First-principles data

r2SCAN+rVV10//rev-vdW-DF2 run on CH2CC* dissociation into CH2C* and C* on Ru(0001) (remark: the same calculation in rev-vdW-DF2 missed its lab check) finished: forward barrier E_a,fwd, referenced to the adsorbed reactant = 1.01 eV
RPBE//rev-vdW-DF2 run on the reaction SiH2I* → SiHI* + H* on Si-terminated NbSi2(10-12) (remark: a bond is so stretched that an adsorbate may be little more than its pieces; further bonds break past the saddle) finished: forward barrier E_a,fwd, referenced to the adsorbed reactant = 0.15 eV
optB88-vdW//rev-vdW-DF2 run on *CH3NH2 → *CH3NH + *H over Mo(321) (remark: the same calculation in rev-vdW-DF2 missed its lab check) finished: forward barrier E_a,fwd, referenced to the adsorbed reactant = 0.68 eV, saddle-point energy with respect to the gaseous reactant = -0.70 eV
rev-vdW-DF2 run on CH2CCCHCHCHCO* dissociation into CH2CCCHCHCH* and CO* on Rh(211) (remark: this method missed its lab check) finished: forward barrier E_a,fwd, referenced to the adsorbed reactant = 0.50 eV
r2SCAN+rVV10//rev-vdW-DF2 run on loss of one H atom from adsorbed CH3CCH3 to the Co/Si-terminated CoSi(100) surface, leaving CH3CCH2* and H* (remark: the same calculation in rev-vdW-DF2 missed its lab check; the slab's lower magnetic state isn't used) finished: forward barrier E_a,fwd, referenced to the adsorbed reactant = 0.27 eV
RPBE//rev-vdW-DF2 run on the reaction SiH3Cl* → SiH2Cl* + H* on Si-terminated CoSi2(111) precovered with 16.1 Si per nm², 1.12 nm² cell (remark: DFT didn't follow the whole path; the reactant is unbound in this method, so this means little) finished: forward barrier E_a,fwd, referenced to the adsorbed reactant = 0.70 eV
optB88-vdW//rev-vdW-DF2 run on reaction Mo((CH3)3CNH)(NH)* → Mo((CH3)3CN)(NH)* + H* on Mo/N-terminated β-Mo2N(001) (remark: the same calculation in rev-vdW-DF2 missed its lab check; the barrier may be too low, as DFT didn't follow the whole path) finished: forward barrier E_a,fwd, referenced to the adsorbed reactant = 0.79 eV
r2SCAN+rVV10//rev-vdW-DF2 run on reaction Al(C2H5)(acac)* → Al(acac)* + C2H5* on Al-terminated θ-CuAl2(001), acac: acetylacetonate (remark: the same calculation in rev-vdW-DF2 missed its lab check) finished: forward barrier E_a,fwd, referenced to the adsorbed reactant = 1.32 eV
optB88-vdW//rev-vdW-DF2 run on the reaction SiF2CH3* → CH3* + SiF2* on Si-terminated tetragonal WSi2(112) (remark: the same calculation in rev-vdW-DF2 missed its lab check; only an estimate, as no saddle converged) finished: forward barrier E_a,fwd, referenced to the adsorbed reactant = 1.03 eV
r2SCAN+rVV10//rev-vdW-DF2 run on elementary step CH2NH2* + * → CH2NH* + H* on RuAl(100) with Al termination (remark: the same calculation in rev-vdW-DF2 missed its lab check) finished: forward barrier E_a,fwd, referenced to the adsorbed reactant = 1.10 eV
r2SCAN+rVV10//rev-vdW-DF2 run on loss of one H atom from adsorbed CH2CHCHC to the N/Ti-terminated TiN(100) surface, leaving CHCHCHC* and H* (remark: the same calculation in rev-vdW-DF2 missed its lab check) finished: forward barrier E_a,fwd, referenced to the adsorbed reactant = 1.28 eV
optB88-vdW//rev-vdW-DF2 run on the reaction TiBr3* → TiBr2* + Br* on Al-terminated γ-TiAl(110) (remark: the same calculation in rev-vdW-DF2 missed its lab check) finished: forward barrier E_a,fwd, referenced to the adsorbed reactant = 0.32 eV